Within r2SCAN meta-GGA, ScPd$_{12}$Sn$_{3}$ in #123 is found to have a volume per atom of 15.9 Å³ per atom.
Within r2SCAN meta-GGA, Li$_{2}$CeN$_{2}$ in #164 is found to have a hole effective mass m$_{h}$* in the (001) plane of 1.1 m0 and a hole effective mass along the c axis of 1.1 m0.
Within r2SCAN meta-GGA, MnPd3Cu3 in P63/m is found to have a net magnetization of 0.66 μB per atom.
Within r2SCAN meta-GGA, Mg$_{5}$Au$_{4}$Ga$_{4}$ in #87 is found to have a volume per atom of 18.6 Å³ per atom.